Computed values

Calculations on Mg2TeI2 (No. 166) with strained cells' stresses (r2SCAN+rVV10) yield a longitudinal modulus used as AMSET input of 43 GPa.
Calculations on HgZn4Te5 (No. 82) (temperature: 300, bands: hse06, carriers: electrons, doping: 19) with strained cells' stresses (r2SCAN+rVV10) yield a longitudinal modulus used as AMSET input of 80 GPa.
With strained cells' stresses (r2SCAN), we obtain for 3R-cuprous aluminate (temperature: 300, bands: hse06, carriers: holes, doping: 19) a longitudinal modulus used as AMSET input of 306 GPa.
With strained cells' stresses (r2SCAN), we obtain for gamma-magnesium orthosilicate (temperature: 300, bands: hse06, carriers: electrons, doping: 19) a longitudinal modulus used as AMSET input of 363 GPa.